Computed values

## am-InGaZnO₄, O atom (bonded to 2 In and 1 Zn; 2.87 Å from the defect) at interstitial H (charge -1; as H on metal; nearest metals Zn at 1.8 Å, In at 1.8 Å, In at 2.6 Å, In at 3.2 Å and Ga at 3.3 Å)
r2SCAN results
remark: not checked against measurements; a learned potential made the glass; usually not the lowest form at this charge; includes a lasting rearrangement of the glass; without the cell's charged background, about 0.2 eV higher per unit of positive charge; with the core hole its sign may differ
initial-state ΔBE(O 1s) vs. the O mean in the defect-free film: -0.43 eV
ΔEB(O 1s, initial state) with respect to the same site in the defect-free cell: 0.19 eV